DFT results

r2SCAN+rVV10//rev-vdW-DF2 run on migration of one CH3CH(CH2)CH3 group from surface-bound Al(CH3CH(CH2)CH3)3F to surface-bound TiF3 to produce Al(CH3CH(CH2)CH3)2F* and Ti(CH3CH(CH2)CH3)F3* on the Al-terminated Al3Ti(110) slab (remark: this method puts whole depositions too far uphill; may include the slab's own magnetism) finished: reaction energy with each species adsorbed separately = -0.83 eV